Computed values

harmonic transition-state theory on rev-vdW-DF2 predicts that the elementary step SiI$_3$OCH(CH$_2$N(CH$_3$)$_2$)(CH$_3$)* → SiI$_3$* + dmap* on Ni/Si-terminated NiSi(010), axis setting b < a < c (dmap: 1-dimethylamino-2-propoxide) (remark: this method missed its lab check on barriers; an adsorbate has partly split; the path may rise further; it probably has a faster way to split; only an estimate, as no saddle converged) has a base-10 logarithm of the per-site reverse rate constant in s⁻¹ at 300 °C and unit coverages of -3.2.
harmonic transition-state theory on RPBE//rev-vdW-DF2 gives the reaction O2* → 2 O* on Ru(10-15) precovered with 8.9 O per nm² (1.35 nm² cell) (remark: the layer rearranges into a higher form than its reference, and a lower one may exist; the search may have missed a lower arrangement of the layer) a base-10 logarithm of the per-site reverse rate constant in s⁻¹ at 300 °C and unit coverages of -8.5.
harmonic transition-state theory on RPBE//rev-vdW-DF2 predicts that the reaction Si$_2$H$_6$* → SiH$_3$SiH$_2$* + H* on Si-terminated IrSi(011) (axes b < a < c) precovered with 5.1 F per nm² (slab cell with a surface area of 1.57 nm²) (remark: a bond is so stretched that an adsorbate may be little more than its pieces) has a base-10 logarithm of the per-site reverse rate constant in s⁻¹ at 300 °C and unit coverages of -1.6.
harmonic transition-state theory on r2SCAN+rVV10//rev-vdW-DF2 gives the reaction Ir(EtCp)(cod)* → Ir(cyclo[CCH2CH2CHCHCH2CH2CH])(EtCp)* + H* on Ir(100) (cod: 1,5-cyclooctadiene) (remark: the same calculation in rev-vdW-DF2 missed its lab check on barriers; an adsorbate's ring lies on the surface, and has nearly left its metal) a base-10 logarithm of the per-site reverse rate constant in s⁻¹ at 300 °C and unit coverages of -26.0.
harmonic transition-state theory on r2SCAN+rVV10//rev-vdW-DF2 predicts that the reaction HCl* → Cl* + H* on Si-terminated Mo3Si(110) precovered with 11.8 N per nm² (1.35 nm² cell) (remark: the same calculation in rev-vdW-DF2 missed its lab check on clean surfaces' barriers; the surface itself rearranges; the layer rearranges into a higher form than its reference, and a lower one may exist; the layer has a lower arrangement that the search missed; counts from the reactant's rearranged layer; the top may be too high, as its layer is in a higher form than the reactant's; may include a further rebuilding of the surface; the barrier may be far too high, as the top wasn't joined to the reactant; no saddle, as the path falls straight to the products) has a base-10 logarithm of the per-site reverse rate constant in s⁻¹ at 300 °C and unit coverages of -16.4.
harmonic transition-state theory on r2SCAN+rVV10//rev-vdW-DF2 predicts that the reaction MoHCp2* → MoH(Cp)* + (Cp)* on Mo(111) (remark: the same calculation in rev-vdW-DF2 missed its lab check on barriers) has a base-10 logarithm of the per-site reverse rate constant in s⁻¹ at 300 °C and unit coverages of 4.6.
harmonic transition-state theory on rev-vdW-DF2 gives the reaction SiH2I2* → SiH2I* + I* on Co/Si-terminated CoSi(100) precovered with 5.1 I per nm² (1.17 nm² cell) (remark: this method missed its lab check on clean surfaces' barriers; the layer rearranges into a higher form than its reference, and a lower one may exist; the search may have missed a lower arrangement of the layer; only an estimate, as no saddle converged) a base-10 logarithm of the per-site reverse rate constant in s⁻¹ at 300 °C and unit coverages of 8.4.
harmonic transition-state theory on r2SCAN+rVV10//rev-vdW-DF2 predicts that the reaction Al(Me-amd)Cl2* → AlCl2* + Me-amd* on Al/Cu-terminated θ-CuAl2(101) (Me-amd: N,N'-dimethylacetamidinate) (remark: the same calculation in rev-vdW-DF2 missed its lab check on barriers; a lower minimum than the products' lies just after the saddle) has a base-10 logarithm of the per-site reverse rate constant in s⁻¹ at 300 °C and unit coverages of 13.1.
harmonic transition-state theory on r2SCAN+rVV10//rev-vdW-DF2 predicts that the Rh(acac)3* → Rh(CH$_3$C(O)CHC(CH$_2$)O)(acac)2* + H* step on rhodium (111) bearing 23.5 adsorbed B atoms per nm² (1.57 nm² cell, acac: acetylacetonate) (remark: the same calculation in rev-vdW-DF2 missed its lab check on clean surfaces' barriers; the surface itself rearranges; the layer rearranges into a lower form than its reference; the layer has a lower arrangement that the search missed; the search may have missed a lower arrangement of the layer; the slab's lower magnetic state isn't used) has a base-10 logarithm of the per-site reverse rate constant in s⁻¹ at 300 °C and unit coverages of -20.5.
harmonic transition-state theory on r2SCAN+rVV10//rev-vdW-DF2 gives the reaction Al(CH3)(Cp)* → Al(CH3)* + (Cp)* on Al/Ru-terminated RuAl(110) (remark: the same calculation in rev-vdW-DF2 missed its lab check on barriers; the slab's lower magnetic state isn't used) a base-10 logarithm of the per-site reverse rate constant in s⁻¹ at 300 °C and unit coverages of 6.7.
harmonic transition-state theory on r2SCAN+rVV10//rev-vdW-DF2 gives the reaction Ti(CH3)Cp2* → TiCp2* + CH3* on Si/Ti-terminated Ti5Si3(0001) (remark: the same calculation in rev-vdW-DF2 missed its lab check on barriers; run without spin, with rev-vdW-DF2's change with spin added; the program warned about an electronic state) a base-10 logarithm of the per-site reverse rate constant in s⁻¹ at 300 °C and unit coverages of -0.8.